{"compound": "Ta₂RuNiSn₂ intermetallic", "space_group": "No. 122", "method": "DFT (r2SCAN)", "electron effective mass m* [m₀]": 0.64}
{"compound": "Sc₂S₂Se", "space_group": "No. 71", "method": "HSE12s", "electron effective mass m* [m₀]": 0.44}
{"compound": "scandium vanadate (ScVO₄)", "space_group": "No. 13", "method": "DFT (r2SCAN)", "electron effective mass m* [m₀]": 3.38}
{"compound": "Mg₄Si₃GeP₂As₆", "space_group": "No. 1", "method": "DFT (PBEsol)", "electron effective mass m* [m₀]": 0.35}
{"compound": "MgGe₂I₆", "space_group": "No. 12", "method": "vdW-DF2", "electron effective mass m* [m₀]": 0.51}
{"compound": "niobium vanadium oxide (NbV₃O₁₀)", "space_group": "No. 6", "method": "r²SCAN+D3(BJ)", "electron effective mass m* [m₀]": 2.73}
{"compound": "Li₂MgSnSe₂S₂", "space_group": "No. 7", "method": "DFT (PBEsol)", "electron effective mass m* [m₀]": 0.33}
{"compound": "Pb₇S₂Se₂Te₃", "space_group": "No. 2", "method": "HISS+SOC", "remark": "doubtful: the gap is so narrow that the bands may be inverted", "electron effective mass m* [m₀]": 0.05}
{"compound": "BeZnTeS", "space_group": "No. 8", "method": "DFT (PBEsol)", "electron effective mass m* [m₀]": 0.39}
{"compound": "hafnium titanium tin sulfide (HfTiSnS₆)", "space_group": "No. 8", "system": "isolated sheet, 2 layers", "method": "HISS", "electron effective mass m* [m₀]": 0.47}
{"compound": "radium strontium cadmium antimonide (RaSrCdSb₂)", "space_group": "No. 36", "method": "SCAN+rVV10", "electron effective mass m* [m₀]": 0.11}
{"compound": "ordered Ga₀.₄Al₀.₆N", "space_group": "No. 44", "method": "WC", "electron effective mass m* [m₀]": 0.26}